Calculated properties

We ran transition-state theory on ωB97M-V//r2SCAN+rVV10 on the reaction OH* + BuPO3H2 → O2P(OH)Bu* + H2O (BuPO3H2 = butylphosphonic acid) on methylated amorphous SiO2 (a model of SiOCH), with 2.8 Si-CH3 and 1.4 OH per nm² (1.45 nm² cell, gas at 10 Pa) (remark: r2SCAN+rVV10 missed its lab check on sticking probabilities; one patch of a glass that a learned potential made; the slab may have a lower form) and found that its log10 of the net rate per site in s⁻¹, ignoring competing reactions (150 °C) is 1.4, its log10 of the net rate per site in s⁻¹, ignoring competing reactions (250 °C) is 0.5, its log10 of the net rate per site in s⁻¹, ignoring competing reactions (350 °C) is -0.1 and its log10 of the net rate per site in s⁻¹, ignoring competing reactions (450 °C) is -0.6.